## a-InGaZnO4 cooled at a rate of 3 × 10¹² K/s, O atom (bonded to 1 In and 3 Ga at 1.85 to 2.49 Å), sample 4, generated by quenching, no defect introduced
r2SCAN results
remark: such values missed their lab check; a learned potential made the glass
NQCC C_Q for ¹⁷O: 3.56 MHz
quadrupolar asymmetry parameter ηQ: 0.05